Computed values

PBEsol ΔSCF on r2SCAN+rVV10 geometries gives an Al atom (in CH3AlCl; bonded to C and Cl, and to 2 N and Ga of the surface) of reacted AlMe2Cl (split into CH3AlCl (on Ga and N) and CH3 (on Ga)) on clean (101̄0) surface of GaN (coverage 1.01 per nm²) (remark: not checked against measurements; other products may be lower) an Al 2p3/2 binding energy shift relative to Al bonded to 2 C and Cl in gas-phase AlMe2Cl of -1.58 eV.

HSE06 ΔSCF on r2SCAN+rVV10 geometries gives a surface Al atom (bonded to 3 O, and to O of the adsorbate; 1.5 Å below the adsorbate-free surface's top heavy atom) beside intact adsorbed Ti(OiPr)4 on non-crystalline Al₂O₃ carrying 7.2 OH per nm² of surface (coverage 0.45 per nm²) (remark: its lab check passed, but had no case like this; one small patch, and a learned potential made the glass; the surface is metastable, as it has a lower form; a bond of the surface opens) an Al 2p3/2 core-level shift with respect to the substrate line of 0.41 eV.